At the HISS level, the (010) face of monoclinic BaV2O6 (C2/m) (5.6 Å thick layer) shows a theoretical bandgap energy of 5.42 eV.
At the v2-sregTM level, the (11-20) face of trigonal HfZrC (P3m1) (6.5 Å thick layer) shows an electron work function of 3.30 eV.
According to LDA, the (11-20) face of rhombohedral KMg2Cd2As3 (R-3m) (6.6 Å thick layer) (remark: doubtful: it includes the strain energy of another functional's geometry) has a γ_surf of 0.64 J/m².
At the r2SCAN level, the (11-20) face of rhombohedral Ba2AuN (R3m) (7.9 Å thick layer) shows an EA of 1.55 eV.
At the PBEsol level, the (100) face of orthorhombic Rb2VCl3F (Immm) (8.4 Å thick layer) (remark: not the ground state) shows a VBM depth below vacuum of 2.29 eV.
At the r2SCAN+D3(BJ) level, the (0001) face of hexagonal BaMo3Te3 (P63/m) (11.4 Å thick layer) shows a γ_surf of 0.99 J/m².
At the BEEF-vdW level, the (110) face of L10 VPt (5.7 Å thick layer) shows a DOS near EF (about ±0.2 eV) of 1.211 states/eV per atom.
According to r2SCAN, neutral antisite Cu on the Rh sublattice (CuRh) (next to 6 Al and 2 Cu) in monoclinic Rh6CuAl5 (C2/m) (supercell of 36 atoms) has a DOS near EF (about ±0.4 eV) of 0.216 states/eV per atom.
According to PBEsol, a neutral Al-site vacancy (VAl) in tetragonal RuCo2NiAl4 (P4/mmm) (supercell of 32 atoms) (remark: doubtful: the average over energy may be far from the value at the Fermi level itself, and can even change the other way) has a DOS near EF (about ±0.4 eV) of 0.582 states/eV per atom.
According to PBEsol, tetragonal Nb2Ru3In (P4/mmm) has a bulk elastic modulus of 221 GPa.
According to HSE06, the (100) face of tetragonal In2GaAlTe4 (I-42m) (16.6 Å thick layer) (remark: doubtful: the cells may differ in a second way, such as a distortion that only some of them made, so their differences needn't come from the stated change) has a VBM depth below vacuum of 5.40 eV.
At the HSE06 level, tetragonal KRb3Li4Te4 (I4mm) shows an elastic Debye temperature θD of 185.3 K.